Formula; Space group; Method; ρ [g/cm3]; Mean NN distance [angstrom]; a-axis length [angstrom]; Cell parameter along the c axis [angstrom]; d_avg (Cd site to first-shell neighbours) [angstrom]; observed
Cd3P2; P-3m1; r2SCAN; 6.162; 2.682; 4.233; 6.932; 2.775; Cd3P2 (P42/nmc): density 5.6 g/cm³ (300 K, X-ray)